First-principles data

With r²SCAN, we obtain for N on O's site next to Sr on La's site in rhombohedral LaAlO3 in R-3c (charge +2, atom: Sr with 11 O at 2.54 to 3.04 Å, 1 N at 2.64 Å and 2 Al at 3.16 to 3.21 Å, part of the defect) a Bader charge of Sr (ground state) of 1.62 e.
Calculations on the Sr_Zr–Al_Zr complex in monoclinic zirconia in No. 14 (charge -3, atom: Sr with 7 O at 2.30 to 2.57 Å, part of the defect) with r²SCAN yield a Bader charge of Sr (ground state) of 1.58 e.